First-principles data

Formula & Space group & System & Functional & Remark & Result \\
\hline
the gas-phase ion-pair formation e⁻ + MoO2Cl(OMe) → MoO2Cl⁻ + OCH3⁺ (rearranged) + e⁻ & - & - & r2SCAN-D4//ωB97X-D3(BJ) & not checked against measurements; a ground state's spin is unsure & thermochemical threshold energy at 0 K 9.29 eV \\
ZnO (zinc oxide) & P6$_{3}$mc & hexagonal wurtzite, shear plane (10$\bar{1}$1), shear direction [$\bar{1}$2$\bar{1}$0], cell otherwise free to deform & RPBE & the same calculation in r2SCAN missed its lab check & ideal shear strength (first peak of the true stress) 8.56 GPa \\
Si(100)-(2×1) with coadsorbed OH and H (one pair per dimer, all OH along one edge of the dimer row) & - & band of the antisymmetric C-H stretch of CH2 bonded to C and N (mixed with the antisymmetric C-H stretch of CH3 bonded to N; the higher in wavenumber of 2 such; one mode per cell) at the reacting site after the step O-H* + Hf(NEtMe)4 → O-Hf(NEtMe)3* + HNEtMe, simulation cell of 1.2 nm² & rev-vdW-DF2 & the product may have lower forms & harmonic wavenumber 2912 cm-1 \\
silanol-terminated SiO$_{2}$ (α-cristobalite, (101) face) with 4.9 single ≡Si–OH sites per nm² & - & N atom (in C10H24N3W; bonded to 2 C and W) of the adsorbed product of the step O-H* + W(NtBu)2(NMe2)2 → O-W(NtBu)2(NMe2)* + HNMe2, adsorbate coverage of 0.61 per nm² & r2SCAN+rVV10 & the product may have lower forms & shortest bond length N-C 1.45 Å; longest bond length N-C 1.46 Å; bond length N-W 1.94 Å; height above the adsorbate-free surface's top heavy atom 2.1 Å \\
Ga$_{2}$O$_{3}$ in the amorphous phase & - & Ga atom (neighbours O at 1.80, 1.82, 1.83 and 1.87 Å; nearest metal Ga at 2.96 Å; 3.23 Å from the defect) at an O vacancy (charge +1; the missing O was bonded to 3 Ga; nearest metals Ga at 1.5 Å, Ga at 1.8 Å, Ga at 2.3 Å, Ga at 3.2 Å and Ga at 3.3 Å) & LAK on r2SCAN geometries & not checked against measurements; a learned potential made the glass; the isotropic part lacks core polarization; this form is never the stable one in HSE06 & isotropic ⁶⁹Ga hyperfine coupling -44.3 MHz; principal ⁶⁹Ga hyperfine value (smallest in size) -42.8 MHz; principal ⁶⁹Ga hyperfine value (middle in size) -44.3 MHz; principal ⁶⁹Ga hyperfine value (largest in size) -45.8 MHz \\
InGaZnO$_{4}$ (IGZO) & P2/m & $\mathrm{Re_{Ga}}$, cation-ordered cell, M = 0 μB at charge +4, M = 1 μB at charge +3 & r²SCAN & one charge would lose its carrier to a band; from an extrapolated curve; such barriers missed their lab check, and real ones can be far lower & classical capture barrier from the configuration-coordinate curves (electron capture at charge +4) 0.36 eV \\
reaction Al(CH3CH(CH2)CH3)2(EtCp)* → Al(CH3CH(CH2)CH3)(EtCp)* + CH3CH(CH2)CH3* on Al/Ir-terminated IrAl(110) & - & - & RPBE//rev-vdW-DF2 & only an estimate, as no saddle converged & activation barrier from the adsorbed reactant 0.45 eV; energy of the transition state relative to the gas-phase reactant -0.06 eV \\
reaction RhCp(CO)2* → Rh(CO)2* + (Cp)* on Rh(111) precovered with 1.3 (Cp) per nm² & - & A = 1.57 nm² & rev-vdW-DF2 & this method missed its lab check on clean surfaces' barriers; it may split as it lands; DFT didn't follow the whole path & activation barrier from the adsorbed reactant 0.54 eV \\